DFT results

Compound & Symmetry & Theory & Elastic modulus c$_{11}$ [GPa] & Elastic modulus c$_{12}$ [GPa] & Elastic modulus c$_{13}$ [GPa] & Elastic modulus c$_{22}$ [GPa] & Elastic modulus c$_{23}$ [GPa] & Elastic modulus c$_{33}$ [GPa] \\
\hline
monoclinic C$_{11}$H$_{9}$N$_{3}$O$_{2}$S & P2$_{1}$, monoclinic & r2SCAN+rVV10 & 22.9 & 13.4 & 8.3 & 21.7 & 6.7 & 15.8 \\